DFT results

Q: What does rev-vdW-DF2 give for cyclo[CH(SiCl₂)CHCHCHCH]* dissociating to (Cp)* + SiCl₂* on the molybdenum/silicon-terminated tetragonal MoSi₂(110) surface?
A: The Si-C distance in the transition state (breaking bond) is 2.83 Å, the magnitude of the transition state's imaginary frequency (rigid slab) is 60 cm-1, the net Bader charge on the adsorbate in the transition state is -0.49 e and the zero-point correction to the forward barrier is -0.02 eV.

Q: What does rev-vdW-DF2 give for the conversion of cyclo[CH(SiH)CHCHCHCH](ads) to Cp(ads) and SiH(ads) on HfSi(210) terminated by silicon (cell setting b < c < a)?
A: The Si-C distance in the transition state (breaking bond) is 3.08 Å, the magnitude of the transition state's imaginary frequency (rigid slab) is 13 cm-1, the net Bader charge on the adsorbate in the transition state is -0.83 e and the zero-point correction to the forward barrier is -0.04 eV.